Calculations on Mn3NiN [P4/mmm] (+0.5% uniaxial strain along [110]) with DFT-PBEsol (remark: doubtful) yield a uniaxial normal stress (compression negative) of 1.600 GPa. With DFT-PBEsol, we obtain for Th2Sn3Bi3 [R-3m] (+3% uniaxial strain along [0001]) a uniaxial normal stress (compression negative) of 2.318 GPa. With r2SCAN+D3(BJ), we obtain for LaYAl2O6 [R32] (+3.6% uniaxial strain along [11-20], other dimensions held) a uniaxial normal stress (compression negative) of 12.42 GPa. With DFT-PBEsol, we obtain for α-CsSnI3 (+2% uniaxial strain along [001]) a uniaxial normal stress (compression negative) of 0.789 GPa. With DFT-PBEsol, we obtain for 2H-CuAlO2 [P63/mmc] (-4.5% uniaxial strain along [0001]) (remark: doubtful) a uniaxial normal stress (compression negative) of -24.98 GPa. Calculations on CuGaSe2 [P4/mmm] (-3% uniaxial strain along [001]) with DFT-PBEsol (remark: doubtful) yield a uniaxial normal stress (compression negative) of -6.278 GPa. With DFT-PBE, we obtain for CsK3Hg4Sb4 [P2/m] (+4.5% uniaxial strain along [100]) a uniaxial normal stress (compression negative) of 1.858 GPa. With DFT-r2SCAN, we obtain for LiLaBi2 [P4/nmm] (+1.5% uniaxial strain along [110]) a uniaxial normal stress (compression negative) of 1.191 GPa. Calculations on CoNi6Cu [P4/mmm] (+0.8% uniaxial strain along [001]) with DFT-PBEsol (remark: doubtful) yield a uniaxial normal stress (compression negative) of 1.493 GPa. With DFT-r2SCAN, we obtain for Cs2PdF6 [Fm-3m] (+1% uniaxial strain along [111]) a uniaxial normal stress (compression negative) of 0.201 GPa. With DFT-PBEsol, we obtain for MgZn5O6 [P3m1] (+2% uniaxial strain along [1-100]) (remark: doubtful) a uniaxial normal stress (compression negative) of 2.426 GPa. With WC, we obtain for GaN (+2% uniaxial strain along [1-100], other dimensions held) (remark: doubtful) a uniaxial normal stress (compression negative) of 6.312 GPa.